Calculated properties

platinum tin silicide (Pt4SnSi3) (P21) / r²SCAN / shear modulus: 41 GPa / Young's modulus: 114 GPa